First-principles data

Pb₆S₂Se₃Te (No. 156) / HSE06 / calculated largest Eg near the Fermi energy 0.884 eV / calculated HOMO-LUMO gap 0.884 eV
Sc₂Zn₂Sn, slab model of the (100) surface, thickness ≈ 10 Å, indices referred to the ordered cell, Hf substituted for the outermost Sc / HSE06 / work function 3.88 eV
layered LiMoO₂ (No. 166), neutral vacancy on the lithium sublattice (VLi), 28-atom supercell / PBEsol (remark: doubtful: a reported test of magnetic order or of stability may not show what is said of it) / DOS near EF (about ±0.4 eV) 0.311 states/eV per atom
Zn₂CrAl₃O₈ (No. 166), neutral aluminum-on-zinc antisite defect (AlZn), 28-atom supercell / LDA+U / net spin magnetisation per cell 6.969 Bohr magnetons / largest single-site spin moment (m_max) 3.527 Bohr magnetons
Sr₃Au₂Ga₄(010) slab (No. 12), t_film = 6.7 Å / HSEsol (remark: doubtful: it includes the strain energy of another functional's geometry) / surface energy γ 0.92 J m⁻²
Co₂AlSiGe₂ (No. 115) / vdW-DF3-opt2 / calculated band gap 0.00 eV
Ti₄CuAl₃(112̄0) slab (No. 160), t_film = 7.1 Å / optB88-vdW / DOS near EF (about ±0.2 eV) 1.030 states/eV per atom
Ti₃In (No. 223) / HSE06 / DOS near EF (about ±0.4 eV) 0.986 states/eV per atom
LaY2Cu (P4/mmm) / HSE06 (remark: doubtful: it includes the strain energy of another functional's geometry) / formation energy from the elements -0.10 eV/atom
Au₅CuSn₆(101̄0) slab (No. 162), t_film = 12.9 Å / PBEsol / calculated band gap 0.00 eV
Ta₅NbW₃Ru₃ (No. 6), neutral vacancy on the tungsten sublattice (VW) (site 3 of 3), 24-atom supercell / r2SCAN+D3(BJ) (remark: doubtful: the average over energy may be far from the value at the Fermi level itself, and can even change the other way) / DOS near EF (about ±0.4 eV) 0.427 states/eV per atom
InGa₃Al₂As₆(100) slab (No. 5), t_film = 18.2 Å / PBEsol / IP 5.07 eV
Pt₂PdNi₃(112̄0) slab (No. 156), t_film = 5.3 Å / WC (remark: doubtful: it includes the strain energy of another functional's geometry) / surface energy γ 2.43 J m⁻²
Mg₂PbS₃, slab model of the (112̄0) surface, thickness ≈ 8 Å, indices referred to the ordered cell, Hg substituted for the outermost Pb / HSE06 / calculated band gap 1.62 eV
Rb₂AuCl (No. 166), sulfur at the chlorine position (SCl), 1 in every 7 substituted / HSE06 / cell length a 4.881 angstrom / cell length c 23.96 angstrom / mean distance between the dopant and its 6 nearest neighbours 3.437 angstrom / ΔV_atom/V_atom 0.718 %
Sr₂Ta₂O₇ (No. 12) / HSE06 / formation energy from the elements -3.08 eV/atom
cubic Laves phase YbCo₂ / PBEsol+SOC (remark: 4f moments left out) / DOS near EF (about ±0.4 eV) 1.230 states/eV per atom / largest single-site spin moment (m_max) 1.326 Bohr magnetons / maximum absolute site-resolved orbital moment m_orb 0.120 Bohr magnetons
Ga4NP2As (Cm), (010) surface, 9.3 Å film / r2SCAN / calculated minimum direct energy gap 1.395 eV
Pd₃AuP₈ (No. 148), sulfur at the phosphorus position (SP) (next to 1 P and 3 Pd), with 3.12% sulfur / PBEsol / DOS near EF (about ±0.4 eV) 0.368 states/eV per atom
Ru₂IrNiAl₄ (No. 166), neutral vacancy on the aluminum sublattice (VAl) (14-fold site), 32-site supercell, all Δμ = 0 relative to the elemental phases / PET-OMat-S (machine-learned potential) / defect formation energy 3.57 eV
TaW(311) slab (No. 227), t_film = 5.8 Å / r2SCAN / DOS near EF (about ±0.2 eV) 1.099 states/eV per atom
FeRh₂Co(100) slab (No. 119), t_film = 3.6 Å / r2SCAN (remark: doubtful: it includes the strain energy of another functional's geometry) / surface energy γ 2.19 J m⁻²
SrScPO (No. 26), nitrogen at the oxygen position (NO), 1 in every 8 substituted / MACE-MPA-0 (machine-learned potential) / ΔE_sub 3.89 eV
Sr₂Zr₃O₈(110) slab (No. 12), t_film = 16.9 Å / HSE06 / calculated band gap 5.26 eV
CaAuInGa(100) slab (No. 12), t_film = 10.4 Å / BEEF-vdW (remark: doubtful) / DOS near EF (about ±0.2 eV) 0.389 states/eV per atom
K3F2Br (Immm), (100) surface, 12.8 Å film / HSE06 / surface energy γ 0.27 J m⁻²
Ba5CrN5 (C2/m) / PBEsol / calculated largest Eg near the Fermi energy 0.437 eV / calculated HOMO-LUMO gap 0.076 eV
YScCS(112̄0) slab (No. 160), t_film = 5.3 Å / r2SCAN / surface energy γ 1.89 J m⁻²
Sr₄RuFe₃O₁₂ (No. 123), neutral vacancy on the iron sublattice (VFe) (site 1 of 3), 40-atom supercell / optPBE-vdW / largest single-site spin moment (m_max) 2.652 Bohr magnetons
monoclinic Cu₂SiS₃(010) slab (No. 9), t_film = 16.6 Å / r2SCAN (remark: doubtful: it includes the strain energy of another functional's geometry) / surface energy γ 0.48 J m⁻²
LaPdAl11 (P-1), neutral O interstitial, 26-atom cell, from the pure elements / LDA (remark: doubtful: it includes the strain energy of another functional's geometry) / defect formation energy -4.65 eV
MgHgZn₂SeS₃ (No. 8) / PBEsol+D3(BJ) (remark: doubtful: it includes the strain energy of another functional's geometry) / formation energy from the elements -0.77 eV/atom